Simulation summary

amorphous Ru45W30N25, melt-quenched | PBEsol (remark: a learned potential made the glass) | min. N–N NN distance: 2.43 angstrom | N–W distance of closest approach: 1.90 angstrom | N–Ru distance of closest approach: 1.92 angstrom | min. W–W NN distance: 2.59 angstrom | W–Ru distance of closest approach: 2.39 angstrom | min. Ru–Ru NN distance: 2.37 angstrom